First-principles data

fluorite-type NiSi2, +2% (001) biaxial strain
functional: r2SCAN+rVV10
basal-plane resistivity scaling figure of merit (ρ0λ): 13.15 10⁻¹⁶ Ω m²
ρ × λ parallel to the c axis: 15.35 10⁻¹⁶ Ω m²
E(ε) − E(0): 5.412 meV per atom
average in-plane normal stress (+ tensile, − compressive): 3.189 GPa

tetragonal YCuAu2 (I4/mmm)
functional: r²SCAN
basal-plane resistivity scaling figure of merit (ρ0λ): 9.681 10⁻¹⁶ Ω m²
ρ × λ parallel to the c axis: 9.785 10⁻¹⁶ Ω m²